{"compound": "Rb2AuI", "space_group": "P4/mmm, #123", "system": "in the unit cell of Rb2AuBr", "method": "HSE06", "calculated direct gap E_g,dir [eV]": 2.908}
{"compound": "Zr3As2O3", "space_group": "Cmcm, #63", "method": "B3PW91", "calculated direct gap E_g,dir [eV]": 1.202}